First-principles data

bare m-HfO<sub>2</sub>(001) surface, ordered monolayer of the carboxylic acid C12H25NO2 (R-COOH → RCOO* + H*, R = 11-aminoundecyl, H* on a surface anion), 2.53 molecules/nm², 2 per cell; rev-vdW-DF2 (remark: this kind of calculation missed its lab check; includes a rearrangement of the surface); z<sub>max</sub>(molecules) − z<sub>max</sub>(uncoated surface), excluding H atoms: 8.7 angstrom
clean rutile SnO<sub>2</sub> (110) surface, ordered monolayer of the carboxylic acid C12H24O2 (R-COOH → RCOO* + H*, R = undecyl, H* on a surface anion), 4.66 molecules/nm², 2 per cell; rev-vdW-DF2 (remark: this kind of calculation missed its lab check; sensitive to the slab's thickness; not every molecule is bonded to the surface; protons moved, so the layer isn't quite the equation's product); z<sub>max</sub>(molecules) − z<sub>max</sub>(uncoated surface), excluding H atoms: 14.2 angstrom
bare AlN(10-10), ordered monolayer of the thiol C11H24S (R-SH → RS* + H*, R = undecyl, H* on a surface anion), 4.32 molecules per nm², 2 per cell; rev-vdW-DF2 (remark: this kind of calculation missed its lab check); z<sub>max</sub>(molecules) − z<sub>max</sub>(uncoated surface), excluding H atoms: 12.6 angstrom
bare tetragonal SrTiO3(001), TiO2-ended, ordered monolayer of the thiol C4H10S (R-SH → RS* + H*, R = butyl, H* on a surface anion), 4.95 molecules/nm², 3 per cell; rev-vdW-DF2 (remark: this kind of calculation missed its lab check; protons moved, so the layer isn't quite the equation's product); z<sub>max</sub>(molecules) − z<sub>max</sub>(uncoated surface), excluding H atoms: 6.8 angstrom
unmodified MgO (100) surface, ordered monolayer of the sulfonic acid C4H10O3S (R-SO3H → RSO3* + H*, R = butyl, H* on a surface anion), 3.79 molecules/nm², 1 per cell; rev-vdW-DF2 (remark: this kind of calculation missed its lab check); z<sub>max</sub>(molecules) − z<sub>max</sub>(uncoated surface), excluding H atoms: 6.6 angstrom
H-capped Si(111) (every first-layer Si bearing a single H), ordered monolayer of the alkene C8H7F9 (Si-H* + R-CH=CH2 → Si-CH2CH2R*, R = 1H,1H,2H,2H-perfluorohexyl), 2.61 molecules/nm², 1 per cell; rev-vdW-DF2 (remark: this kind of calculation missed its lab check); z<sub>max</sub>(molecules) − z<sub>max</sub>(uncoated surface), excluding H atoms: 8.7 angstrom
bare Rh(111), ordered monolayer of the carboxylic acid C5H10O2 (R-COOH → RCOO* + ½ H2, R = butyl), 4.6 molecules per nm², 2 per cell; rev-vdW-DF2 (remark: this kind of calculation missed its lab check); z<sub>max</sub>(molecules) − z<sub>max</sub>(uncoated surface), excluding H atoms: 6.6 angstrom
pristine (0001) facet of Ti, ordered monolayer of the thiol C6H6S (R-SH → RS* + ½ H2, R = phenyl), 4.49 molecules/nm², 2 per cell; rev-vdW-DF2 (remark: this kind of calculation missed its lab check; r2SCAN+rVV10's magnetism here may be an artefact; a ring has leant over, and binds through its carbons; without spin, though the layer may be magnetic); z<sub>max</sub>(molecules) − z<sub>max</sub>(uncoated surface), excluding H atoms: 4.1 angstrom
wurtzite ZnO, clean (10-10) surface, ordered monolayer of the carboxylic acid C12H22O2 (R-COOH → RCOO* + H*, R = undec-10-enyl, H* on a surface anion), 4.47 molecules/nm², 3 per cell; rev-vdW-DF2 (remark: this kind of calculation missed its lab check); z<sub>max</sub>(molecules) − z<sub>max</sub>(uncoated surface), excluding H atoms: 14.0 angstrom
pristine (111) facet of Ir, ordered monolayer of the sulfonic acid C18H38O3S (R-SO3H → RSO3* + ½ H2, R = octadecyl), 3.93 molecules/nm², 1 per cell; rev-vdW-DF2 (remark: this kind of calculation missed its lab check); z<sub>max</sub>(molecules) − z<sub>max</sub>(uncoated surface), excluding H atoms: 19.1 angstrom
unmodified NiAl (110) surface, ordered monolayer of the sulfonic acid C12H26O3S (R-SO3H → RSO3* + ½ H2, R = dodecyl), 3.46 molecules/nm², 2 per cell; rev-vdW-DF2 (remark: this kind of calculation missed its lab check); z<sub>max</sub>(molecules) − z<sub>max</sub>(uncoated surface), excluding H atoms: 13.0 angstrom
pristine (0001) facet of Re, ordered monolayer of the amine C8H19N (R-NH2 → RNH2*, R = octyl), 3.81 molecules/nm², 1 per cell; rev-vdW-DF2 (remark: this kind of calculation missed its lab check); z<sub>max</sub>(molecules) − z<sub>max</sub>(uncoated surface), excluding H atoms: 8.9 angstrom
clean rutile TiO<sub>2</sub> (110) surface, ordered monolayer of the alcohol C8H18O (R-OH → RO* + H*, R = octyl, H* on a surface anion), 2.61 molecules/nm², 1 per cell; rev-vdW-DF2 (remark: this kind of calculation missed its lab check; sensitive to the slab's thickness); z<sub>max</sub>(molecules) − z<sub>max</sub>(uncoated surface), excluding H atoms: 5.6 angstrom
pristine (111) facet of Au, ordered monolayer of the phosphonic acid C10H6F17O3P (R-PO(OH)2 → RPO3* + H2, R = 1H,1H,2H,2H-perfluorodecyl), 3.43 molecules/nm², 1 per cell; rev-vdW-DF2 (remark: this kind of calculation missed its lab check; without the herringbone reconstruction); z<sub>max</sub>(molecules) − z<sub>max</sub>(uncoated surface), excluding H atoms: 15.1 angstrom
bare m-ZrO<sub>2</sub>(-111) surface, ordered monolayer of the amine C6H7N (R-NH2 → RNH2*, R = phenyl), 2.25 molecules/nm², 1 per cell; rev-vdW-DF2 (remark: this kind of calculation missed its lab check); z<sub>max</sub>(molecules) − z<sub>max</sub>(uncoated surface), excluding H atoms: 3.1 angstrom
(0001) face of 4H-SiC fully covered with OH, one on each surface Si atom, ordered monolayer of the silanetriol C6H8O3Si (O-H* + R-Si(OH)3 → O-Si(OH)2R* + H2O, R = phenyl), 4.07 molecules/nm², 2 per cell; rev-vdW-DF2 (remark: this kind of calculation missed its lab check; on the hexagonally stacked one of this polytype's two terraces; the silanes aren't cross-linked); z<sub>max</sub>(molecules) − z<sub>max</sub>(uncoated surface), excluding H atoms: 5.6 angstrom